DFT results

- Mg3HgS2Se2 in R3m, #160: PET-MAD-S 1.6 (machine-learned potential) volume 25 Å³/atom